bixbyite yttrium oxide, phosphorus dopant on an oxygen site
functional: r²SCAN
Bader charge of the P atom in charge state +5: 2.29 e
Bader charge of the P atom in charge state +1: -0.60 e
Bader charge of the P atom in charge state -1: -1.75 e

amorphous multicomponent oxide with In, Ga and Zn cations in a mole ratio of 5:1:3, O atom (bonded to 1 In, 1 Ga and 2 Zn at 1.85 to 2.30 Å), melt-quench model no. 2, without defects
functional: r²SCAN
remark: such values missed their lab check; a learned potential made the glass
¹⁷O quadrupolar coupling constant C_Q: 4.05 MHz
η_Q: 0.42

the gas-phase reaction SnMe3(SH) → SnMe3 + SH
functional: PBE0-D3(BJ)
interatomic distance from tin to the sulfur atom of the leaving ligand in the reactant: 2.427 angstrom
total Mayer-Wiberg bond order to the leaving ligand: 0.88
relaxed force constant of the cleaved bond, before cleavage: 176 N/m
Bader charge of the leaving ligand in the reactant: -0.51 e
electronic bond dissociation energy without fragment relaxation: 336 kJ/mol

4-atom rhodium cluster supported on fluorinated α-Al2O3(0001) at a bridging fluorine coverage of 15.3 nm⁻², minimum-energy configuration found, non-reacted with the surface
functional: rev-vdW-DF2
remark: the same calculation in r2SCAN+rVV10 missed its lab check
E_b/n relative to isolated adatoms (positive = attractive): 2.70 eV
ΔE for detaching one adatom to infinite separation on the surface: 3.90 eV
E_f/atom, referenced to the bulk metal: 3.28 eV
average energy per atom needed to remove all atoms of the cluster from the surface to vacuum as free atoms: 2.83 eV
splitting energy into 2-atom + 2-atom adsorbed clusters: 3.99 eV